Computed values

Fe6PdNi5 (space group Cmmm), neutral O in an interstitial position, 36-atom supercell by HSE03 => largest local spin magnetic moment μ_spin 3.244 Bohr magnetons
PdNi3 (space group R-3m) by HSE06 (remark: doubtful: the run may have ended in a false, metastable or unconverged electronic or spin state) => largest local spin magnetic moment μ_spin 1.078 Bohr magnetons
triclinic CuWO4 (space group P-1), (110) facet, 6.9 Å thick by HSE06 (remark: not the ground state) => largest local spin magnetic moment μ_spin 0.791 Bohr magnetons
K2CuO2, slab cut parallel to the (110) plane, approximately 11 Å thick, indexed in the unit cell of the ordered structure by SCAN+rVV10 => largest local spin magnetic moment μ_spin 0.399 Bohr magnetons
SrMnBi2 (space group C2), neutral Bi vacancy (8-fold site), 32-atom cell by HSE06 => largest local spin magnetic moment μ_spin 4.265 Bohr magnetons
CuCo2As2O8 (space group P-1) by TM (remark: doubtful) => largest local spin magnetic moment μ_spin 2.613 Bohr magnetons
Cs3RbRhO4 (space group Cm) by PBEsol => largest local spin magnetic moment μ_spin 1.525 Bohr magnetons, median photon energy hν for optical transitions 5.382 eV, ΔE_mix vs. C2/m Cs4RhO4 and C2/m Rb4RhO4 0.963 meV per atom
ilmenite-type NiTiO3 by r2SCAN (remark: not the ground state) => largest local spin magnetic moment μ_spin 1.627 Bohr magnetons [measured: ordered moment = 2.25 μB (ilmenite, for Ni)]
GaAl2N3 (space group P31m), neutral Al vacancy (site 2 of 2), 36-atom cell by PBEsol => largest local spin magnetic moment μ_spin 0.436 Bohr magnetons
RbCeSe2 (space group R-3m) by MS1 => largest local spin magnetic moment μ_spin 0.952 Bohr magnetons
TiNbO4 (space group Pmma), (100) facet, 3.9 Å thick by HSE06 => largest local spin magnetic moment μ_spin 0.315 Bohr magnetons
tetragonal YNbO4 (space group I41/a), Te replacing Nb, with 25% tellurium by N12 (remark: doubtful: the cells may differ in a second way, such as a distortion that only some of them made, so their differences needn't come from the stated change) => largest local spin magnetic moment μ_spin 0.184 Bohr magnetons
Na3LiMn2Br4Cl4 (space group Pm) by HLE16 => largest local spin magnetic moment μ_spin 4.659 Bohr magnetons
Sr4MoAlO8 (space group Cmmm), neutral O vacancy (next to 1 Mo), 28-atom cell by r2SCAN (remark: doubtful: differences from other cells or methods may come from unequal k-meshes, smearings or other settings) => largest local spin magnetic moment μ_spin 1.197 Bohr magnetons
Rb2MnHgCl6 (space group Fm-3m), (100) facet, 14.4 Å thick by LDA (remark: not the ground state) => largest local spin magnetic moment μ_spin 4.493 Bohr magnetons
NaNpCO5 (space group Pmn21), (100) facet, 9.7 Å thick by HSE06 => largest local spin magnetic moment μ_spin 1.544 Bohr magnetons
CaMnF6 (space group P312) by AK13 => largest local spin magnetic moment μ_spin 2.869 Bohr magnetons
betaII-Li2MnSiO4 by PBEsol => largest local spin magnetic moment μ_spin 4.083 Bohr magnetons
Te4O9 (space group R-3), As substituting for Te (6-fold site), 1 in 8 by r2SCAN => largest local spin magnetic moment μ_spin 0.061 Bohr magnetons
HoPO4, slab cut parallel to the (110) plane, thickness ≈ 10 Å by PBEsol => largest local spin magnetic moment μ_spin 3.880 Bohr magnetons
FeSO4 (space group Pmn21), (100) surface, 5.9 Å film by HSE06 (remark: not the ground state; doubtful: the result may have an error that comes from the set-up or the analysis) => largest local spin magnetic moment μ_spin 3.540 Bohr magnetons
TlCoBiCl6 (space group P312), (11-20) facet, 13.4 Å thick by HSE06 => largest local spin magnetic moment μ_spin 2.724 Bohr magnetons
LaCoAs2 (space group C2/m), Fe substituting for Co, 1 in 8 by r2SCAN => largest local spin magnetic moment μ_spin 2.868 Bohr magnetons
MgMnF4 (space group C2/c), (001) facet, 3.6 Å thick by HISS => largest local spin magnetic moment μ_spin 4.473 Bohr magnetons
Mn3ZnF8 (space group C222) by HLE17 (remark: not the ground state) => largest local spin magnetic moment μ_spin 4.727 Bohr magnetons
Na2ReI6 (space group P-31m) by M06-SX (remark: not the ground state) => largest local spin magnetic moment μ_spin 0.963 Bohr magnetons
NaCrSe2 (space group P-3m1) by r2SCAN+rVV10 => largest local spin magnetic moment μ_spin 3.066 Bohr magnetons [measured: NaCrSe2 (R-3m): ordered moment = 2.36 μB (for Cr, powder neutron diffraction)]
CuB2C8N8, 2D form by PBEsol => largest local spin magnetic moment μ_spin 0.681 Bohr magnetons
Ba3IrO6 (space group C2/m), (010) facet, 6.0 Å thick by HISS (remark: not the ground state) => largest local spin magnetic moment μ_spin 1.406 Bohr magnetons
CdInPS (space group R3m), Au substituting for Cd, 1 in 7 by RS-DDH => largest local spin magnetic moment μ_spin 0.087 Bohr magnetons
orthorhombic CuGeO3 (space group Pmma) by Hartree-Fock (remark: not the ground state) => largest local spin magnetic moment μ_spin 0.932 Bohr magnetons
CrN2 (space group P-6m2), (11-20) facet, 9.4 Å thick by TM (remark: doubtful) => largest local spin magnetic moment μ_spin 2.475 Bohr magnetons